| Compound | Symmetry | Method | Formation energy per atom [eV/atom] |
|---|---|---|---|
| Au3Zn | P4/mbm, tetragonal | r2SCAN | -0.1 |
| CsTl4F5 | C2/m | r2SCAN | -2.0 |
| CoFeMoO6 | P-421m | r²SCAN+rVV10 | -1.8 |
| Cs3MoO3 | R-3, rhombohedral | r2SCAN | -1.7 |